Within MACE-MPA-0 (machine-learned potential), V6MoFe (P4/mmm) is found to have a cell volume per atom of 13.4 Å³ per atom.
K3Na2AuO2Te (P-4m2) was studied in r²SCAN+D3(BJ)-ATM, where its cell volume per atom equals 26.3 Å³ per atom.
Within SevenNet-0 (machine-learned potential), Ta5Cr4 (I4/mmm) is found to have a cell volume per atom of 15.5 Å³ per atom.
Cd3Zn3S2Se4 (Cm) was studied in r2SCAN, where its cell volume per atom equals 24.6 Å³ per atom.
YHfPt6 (Cmmm) (atomic ordering with P4/mmm symmetry) was studied in PBEsol, where its cell volume per atom equals 16.2 Å³ per atom.
Within SevenNet-l3i5 (machine-learned potential), LiGaCl4 (I-4) (external pressure of 1 GPa) is found to have a cell volume per atom of 25.9 Å³ per atom.
C4H8N2O2Se (P-1) (+1.5% uniaxial deformation along [010]) was studied in HSE06+D3, where its cell volume per atom equals 10.0 Å³ per atom.
Within PET-OMat-S (machine-learned potential), Li2PbGeS3Se (Cmm2) (Cm ordered phase, 44% dissimilar pairs) is found to have a cell volume per atom of 22.5 Å³ per atom.